* hydroxylated monoclinic HfO2(-111), with 2.3 terminal OH and 2.3 bridging OH per nm², C atom (bonded to 3 H and Si; one of 3 alike) of intact adsorbed SiHMe3, coverage 0.76 per nm²: PBEsol ΔSCF on r2SCAN+rVV10 geometries (remark: not checked against measurements) core-level C 1s binding-energy shift (relative to C bonded to 3 H and Si in gaseous SiHMe3) -0.38 eV
* amorphous SiO2 with 4.1 OH per nm², band of the O-H stretch of hydrogen-bonded OH bonded to Si (the lower in wavenumber of 2 such; one mode per cell) at the reacting site before the step O-SiHCl2* + H2O → O-SiHCl(OH)* + HCl (earlier: SiHCl3 binds at O-H and loses Cl as HCl), 1.5 nm² cell: rev-vdW-DF2 (remark: one small patch, and a learned potential made the glass) average length of the bonds undergoing the stretching vibration 0.992 Å
* aqueous conversion of [Sn(C6H5N3)(OH)(H2O)2]⁺ (distorted seesaw, singlet, ligand bound by 1 ring N, protonated at ring N) to [Sn(C6H4N3)(H2O)3]⁺ (seesaw, singlet, ligand bound by 1 ring N), balanced by liquid water; ligand, in any protonation state: benzotriazole: ωB97M-V/SMD//B3LYP-D4 with no outer waters (remark: not checked against measurements) standard free energy change ΔG° at 25 °C 4.6 kJ/mol
* amorphous In-Ga-Zn oxide (In:Ga:Zn = 2:2:1), O atom (bonded to 2 In, 1 Ga and 1 Zn at 1.91 to 2.39 Å), defect-free, quenched sample 1: DFT-r2SCAN (remark: such values missed their lab check; a learned potential made the glass) ¹⁷O QCC (C_Q) -1.77 MHz, electric field gradient asymmetry parameter 0.79
* gas-phase dissociative electron attachment e⁻ + MoCl(NMe2) → MoCl⁻ + NMe2: PBE0-D3(BJ)//ωB97X-D3(BJ) (remark: not checked against measurements; a ground state's spin is unsure) 0 K thermochemical threshold energy 1.78 eV
* a-InGaZnO₄ (cooling rate 3 K/ps), Zn atom (bonded to 4 O; 3.47 Å from the defect) at an O vacancy (charge 0; the missing O was bonded to 1 Ga and 2 Zn; nearest metals Zn at 1.5 Å, Ga at 1.7 Å, Zn at 1.9 Å, Zn at 3.2 Å and Zn at 3.5 Å): LAK on r2SCAN geometries (remark: such values missed their lab check; a learned potential made the glass) ⁶⁷Zn quadrupolar coupling constant C_Q 27.1 MHz
* C in place of one Si atom 4.4 Å below the Si-terminated C54-TiSi2(111) surface, axes a < b < c, C relaxes off the site: RPBE on rescaled rev-vdW-DF2 geometries (remark: the same calculation in rev-vdW-DF2 missed its lab check on pure metals; the clean surface is partly reconstructed) energy cost of replacing one silicon atom by carbon, relative to gaseous CH₄ less 2 H₂ and to solid silicon 4.20 eV
* Al(C₂H₅)₃* → Al(C₂H₅)₂* + C₂H₅* on I-precovered, Al-terminated Al₃Ti(110) (6.4 I/nm²), supercell area of 1.4 nm²: optB88-vdW//rev-vdW-DF2 (remark: the same calculation in rev-vdW-DF2 missed its lab check on clean surfaces' barriers; the barrier may be too high, as the path starts above the reactants' lowest state) forward barrier E_a,fwd, referenced to the adsorbed reactant 2.14 eV, transition-state energy referenced to the vapour-phase reactant 1.21 eV